Computed values

DFT-HSE06 run on Y3Ru2In (space group P4/mmm, #123), +2% [100] uniaxial strain, lateral dimensions fixed finished: theoretical band gap = 0.00 eV